| Formula | Space group | Functional | Mean atomic volume [Å³ per atom] |
|---|---|---|---|
| Ni(BF4)F | Pnma | r2SCAN+U+rVV10 | 11 |